DFT results

With r2SCAN, we obtain for MnCo3Fe6Ni6 (space group I4mm) an E_form of -0.02 eV atom⁻¹.

With HSE06, we obtain for CoAl3 (100) (space group P4_2/mnm) (12.4 Å thick) a work function φ of 4.30 eV.

Calculations on Zr4CuN2 (space group P2_1/m) with r2SCAN yield a unit-cell parameter a of 3.318 Å, a b of 11.66 Å and a c of 5.779 Å.

Calculations on the (010) surface of Sc5HfN6 (space group C2/m) (9.5 Å film) with r2SCAN+SOC (remark: doubtful: it includes the strain energy of another functional's geometry) yield a surface energy per unit area of 2.88 J m-2.

Calculations on neutral interstitial Sc in Sc4Sb3Se (space group Cmmm) (supercell size: 32 atoms, reference: pure elements) with r2SCAN+SOC (remark: doubtful: it includes the strain energy of another functional's geometry) yield a formation energy E_f of 2.87 eV.

Calculations on a Zn-for-Al substitution (site 3 of 8) in Ti2TaMoAl8 (space group Pmm2) (1 out of 16) with PBEsol yield an energy of substitution of 0.25 eV.

With r2SCAN+D3(BJ), we obtain for an isolated sheet of gray arsenic (space group R-3m) (N = 4 layers) a cleaving energy of 0.53 J m-2.

With MACE-MPA-0 (machine-learned potential), we obtain for Mn2FePtNi4 (space group P-1) a ΔE_mix vs. C2/m Fe3PtNi4 and C2/m Mn3PtNi4 of -7.508 meV per atom.

Calculations on the (100) surface of La2RhAl4Ge2 (space group I4/mmm) (4.3 Å film) with N12 yield a density of states within about 0.2 eV of the Fermi energy of 0.516 states/eV per atom.

With PBEsol, we obtain for the (10-10) surface of Mg4Rh2Ag3 (space group P-3m1) (11.5 Å film) a density of states within about 0.2 eV of the Fermi energy of 0.395 states/eV per atom.

With r2SCAN, we obtain for an As-for-P substitution in YNiP2 (space group I-4m2) (1 out of 18) a density of states within about 0.4 eV of the Fermi energy of 0.322 states/eV per atom.

With SevenNet-l3i5 (machine-learned potential), we obtain for a Cl-for-Te substitution in lanthanum copper oxytelluride (space group P4/nmm) (1 out of 8) an energy of substitution of -0.99 eV.